{"compound": "ordered Zr₀.₇₅Ti₀.₂₅O₂", "space_group": "I-42m", "method": "DFT (r2SCAN)", "mass per unit volume [g cm⁻³]": 5.61, "energy above the convex hull of competing phases [meV atom⁻¹]": 22, "cohesive energy per atom [eV atom⁻¹]": 7.32}
{"compound": "BaSr₃Ti₄O₁₂", "space_group": "I4mm", "method": "an optimally tuned hybrid (PBE-based)", "tuned fraction of short-range exact exchange [%]": 22.4, "Wannier function spread (tuning orbital) [Å²]": 1.41}
{"compound": "BeTiGeO₅", "space_group": "Pnma", "method": "DFT (r2SCAN)", "shear modulus [GPa]": 63, "modulus of elasticity [GPa]": 167}
{"compound": "Zr₂TiCl₆", "space_group": "P6₃/m", "method": "r2SCAN+U+rVV10", "shear modulus [GPa]": 22, "modulus of elasticity [GPa]": 54}
{"compound": "AIS (AgInS₂)", "space_group": "Fd-3m", "system": "(2 1 0) surface", "method": "DFT (r2SCAN)", "surface energy per unit area [J/m²]": 0.43}
{"compound": "CdV₄O₁₁", "space_group": "Cmcm", "method": "DFT (r2SCAN)", "mass per unit volume [g cm⁻³]": 3.62, "energy above the convex hull of competing phases [meV atom⁻¹]": 17, "cohesive energy per atom [eV atom⁻¹]": 5.55}
{"compound": "Co₃IrGe₃Sb₆Te₃", "space_group": "R-3", "method": "DFT (r2SCAN)", "calculated band gap E_g [eV]": 0.43}
{"compound": "YMoB₄", "space_group": "Pbam", "method": "r2SCAN+rVV10", "mass per unit volume [g cm⁻³]": 5.99, "energy above the convex hull of competing phases [meV atom⁻¹]": -42, "cohesive energy per atom [eV atom⁻¹]": 6.61}
{"compound": "SnGe2O6", "space_group": "P321", "method": "DFT (r2SCAN)", "shear modulus [GPa]": 126, "modulus of elasticity [GPa]": 321}
{"compound": "Ba₂LaAu₂Zn", "space_group": "P4/mmm", "method": "DFT (r2SCAN)", "shear modulus [GPa]": 17, "modulus of elasticity [GPa]": 45}
{"compound": "Ag2Mg2Fe(PO4)3", "space_group": "C2/c", "system": "temperature: 300", "method": "Boltzmann equation in r2SCAN+U", "remark": "without scattering by spins", "κ_l,avg at T = 300 K from r²SCAN+U [W m-1 K-1]": 1.74, "lattice thermal conductivity along the least conductive direction at 300 K (BTE, r2SCAN+U) [W m-1 K-1]": 1.22, "r2SCAN+U Boltzmann-transport phonon thermal conductivity anisotropy factor (highest/lowest direction) at T = 300 K": 1.73}
{"compound": "Fe4Sb2O9", "space_group": "Pbam", "method": "r2SCAN+U", "largest atomic magnetic moment [μB]": 3.95, "saturation magnetic polarisation J_s [T]": 0.00, "magnetic energy difference ΔE = E_other − E_FM (lowest-energy other order) [meV per magnetic atom]": -187}
{"compound": "cinnabar-type mercuric selenide", "method": "HSEsol", "static dielectric constant ε_0": 27.4, "observed": "HgSe (phase not stated): static permittivity = 25.6 (298 K, 10 kHz to 1 MHz)"}
{"compound": "TaWSiP", "space_group": "Imm2", "method": "a learned potential, harmonic, on a structure that the potential relaxed and DFT didn't", "lowest Γ-point optical phonon frequency from a machine-learned potential (negative if imaginary) [1/cm]": 138, "ML-potential frequency of the top Gamma-point phonon excluding the LO shift [1/cm]": 421, "lowest cell-doubling zone-boundary phonon frequency (MLIP, imaginary modes shown as negative) [1/cm]": 61, "wavenumber of the largest imaginary mode from a machine-learned force field (written as negative, 0 if absent) [1/cm]": 0, "highest phonon frequency from a machine-learned interatomic potential [1/cm]": 458, "first moment of the normalised phonon DOS from a machine-learned potential [1/cm]": 261}
{"compound": "Ca₃Zr₄TaN₈", "space_group": "R-3m", "method": "r2SCAN, from the optical spectrum", "intraband plasma energy ħω_p [eV]": 4.70}
{"compound": "AlSi₇C₈", "space_group": "F-43m", "method": "DFT (r2SCAN)", "width of the transparency window above the lowest plasmon [eV]": 0.00, "width of the hyperbolic energy window [eV]": 0.00, "metric chroma (C*)": 12, "CIELAB lightness": 39, "redness (a*)": -5, "CIELAB yellow-blue coordinate b*": -11}
{"compound": "Ca₉Mg₂Si₂Te₇", "space_group": "I4/mmm", "method": "hybrid DFT (HSE06)", "volume [Å³/atom]": 29.8}
{"compound": "ordered ScSe₀.₇₅S₀.₂₅", "space_group": "P-3m1", "method": "DFT (r2SCAN)", "shear modulus [GPa]": 55, "modulus of elasticity [GPa]": 138}
{"compound": "Hg₂In₄O₂SeS₄Cl₂", "space_group": "P1", "method": "r2SCAN+rVV10 with the gap of HSE06, with independent particles", "193 nm k value of the film": 1.21, "Re(ñ) of the film at 193 nm": 2.07}
{"compound": "Zn₃In₂As₂Se₂S", "space_group": "Imm2", "method": "DFT (r2SCAN)", "incompressibility [GPa]": 62}
{"compound": "Sr₄IrO₆", "space_group": "R-3c", "method": "DFT (r2SCAN)", "heat of formation [eV atom⁻¹]": -2.50}
{"compound": "PtGeIrAsS₂", "space_group": "Pc", "system": "temperature: 300, grain: 20", "method": "r2SCAN+rVV10", "r2SCAN-BTE phonon thermal conductivity at 300 K, maximised over all directions [W m-1 K-1]": 29.02, "isotopically pure average lattice thermal conductivity at 300 K (r2SCAN, BTE) [W m-1 K-1]": 27.86, "four-phonon contribution to the total scattering rate of heat-carrying phonons at 300 K (BTE, r2SCAN) [%]": 2.4, "phonon mean-free-path at a normalised accumulated thermal conductivity of 0.5 at 300 K (Peierls–Boltzmann equation, r²SCAN) [nm]": 176.2, "lattice thermal conductivity along the a axis at 300 K from the Boltzmann transport equation with r2SCAN [W m-1 K-1]": 25.64, "κ_ph(300 K) parallel to b from the Peierls–Boltzmann equation at the r²SCAN level [W m-1 K-1]": 26.93}
{"compound": "RbSnBi", "space_group": "Pnma", "method": "DFT (r2SCAN)", "volume [Å³/atom]": 43.4}
{"compound": "LiSiC", "space_group": "P-3m1", "method": "DFT (r2SCAN)", "calculated band gap E_g [eV]": 0.00}